First-principles data

With rev-vdW-DF2, we obtain for the reaction Ru(tmm)(CO)3* → Ru(CO)3* + tmm* on Ru(10-15) (tmm: trimethylenemethane) (remark: this method missed its lab check; an earlier saddle may be higher; it probably has a faster way to split; no saddle was found on the path) an energy of the proposed path's top above the adsorbed reactant of 0.25 eV and an energy of the proposed path's top relative to the gas-phase reactant of -4.52 eV.

With scalar-relativistic r2SCAN, we obtain for an isolated neutral Ni–As atom pair (lowest electronic state found, the interaction energy over the bare nuclei's repulsion) (remark: not checked against measurements) a screening function (0.6 Å apart) of 0.0364, a screening function (0.7 Å apart) of 0.0246, a screening function (0.8 Å apart) of 0.0167, a screening function (0.9 Å apart) of 0.0111, a screening function (1 Å apart) of 0.00722 and a screening function (1.1 Å apart) of 0.00470.